DFT results

r2SCAN predicts that the (100) surface plane of Cu2InFeSe4 in No. 121 (5.6 Å film) has a calculated band gap of 0.0 eV.
HSE06 predicts that the (100) surface plane of Zr3FeCu in No. 12 (15.7 Å film) has a calculated band gap of 0.0 eV.
MVS gives the (010) surface of Bi3AsTe3 in P21/m (10.8 Å film) a calculated band gap of 0.0 eV.
HSE06 predicts that the (100) surface plane of CoAu2Zn5 in No. 139 (7.9 Å film) has a calculated band gap of 0.0 eV.
r2SCAN predicts that the (010) surface plane of YCuSTe in No. 14 (11.0 Å film) has a calculated band gap of 0.7 eV.
DD-r2SCANH predicts that Sr2TeI2 in No. 12 has a calculated band gap of 4.5 eV.
HISS gives the (110) surface of In6GaBi2 in C2/m (9.3 Å film) a calculated band gap of 0.0 eV.
HISS gives the (110) surface of Ag2PbBr4 in C2/m (12.7 Å film) a calculated band gap of 3.8 eV.
HSE06 gives a thin film exposing the (100) face of Ta7Mo (about 9 Å thick ({110} on the underlying cubic axes), with Mn for the outermost Mo) a calculated band gap of 0.0 eV.
HSE06 gives the (111) surface plane of MnSb2 in No. 205 (3.7 Å film) a calculated band gap of 0.0 eV.
HSEsol gives the (110) surface plane of TiTaNbRh in No. 216 (8.9 Å film) a calculated band gap of 0.0 eV.
r2SCAN gives Al2SnIBr5 in No. 1 a calculated band gap of 2.6 eV.